a Σ3(112) grain boundary in Mo with C in hole 2 was studied in DFT-r2SCAN, where its energy of segregation per defect equals -1.54 eV, its E<sub>GB</sub> equals -1.35 J/m², its GB expansion e<sub>GB</sub> equals 0.482 angstrom and its specific resistance equals 1.048 fΩ m².
N migration along Si¹⁺–B_O–Ga (Ga on the Si³⁺ site) at the Si(001)/SiO<sub>2</sub> interface under +8.5% strain (model B, across site 31, ∠Si–O–Si = 167°) was studied in PET-MAD (a learned potential), where its reaction energy ΔE for the diffusion step equals 0.154 eV and its diffusion barrier equals 1.76 eV.
a Σ3(111) grain boundary in Ir with P for its roomy atom, in a 3-fold cell was studied in r²SCAN (our DFT code, relaxing), where its energy of segregation per defect equals -0.306 eV, its E<sub>GB</sub> equals -0.0884 J/m² and its GB expansion e<sub>GB</sub> equals 0.705 angstrom.
the indium atom replacing silicon at film site 10, with 4 titanium and 3 silicon neighbours, in wide sample 10 of an amorphous Ti<sub>0.50</sub>Si<sub>0.50</sub> contact to silicon was studied in r²SCAN (our DFT code, unrelaxed), where its ΔE<sub>seg</sub> (bulk reference) equals -1.49 eV and its Φ<sub>Bn</sub> shift equals 0.00818 eV.
the pathway for SnI<sub>2</sub> insertion into the H<sub>3</sub>Sn-OH bond was studied in CCSD(T) (PySCF, jul-cc-pV(D+d)Z), where its complex binding energy equals 85.39 kJ mol⁻¹, its barrier to insertion equals 18.01 kJ mol⁻¹ and its energy change of the reaction equals -40.94 kJ mol⁻¹.
a Σ = 11 (113) grain boundary in copper modeled in a 3-fold cell with an interstitial oxygen impurity at site 1 was studied in LDA (Quantum ESPRESSO, on a learned potential's structure), where its energy of segregation per defect equals -0.818 eV and its E<sub>GB</sub> equals -0.0378 J/m².
Within BEEF-vdW (VASP), the O/Ru(0001) system after a total O<sub>2</sub> exposure of 3 L at T = 350 K is found to have a ΔE<sub>ads</sub> for the last O atoms to adsorb of -2.12 eV and a ⟨E<sub>ads</sub>(O)⟩ of -2.44 eV.
Within r²SCAN (VASP, relaxed, force limit: 0.01), S_Si at the a-Ti<sub>0.33</sub>Si<sub>0.67</sub>/Si contact (plane 2, site 4, 4 Si neighbours, sample 4) is found to have a ΔE<sub>seg</sub> (bulk reference) of -1.47 eV, a Φ<sub>Bn</sub> shift of -0.604 eV and an excess volume introduced by the dopant of -1.93 Å^3.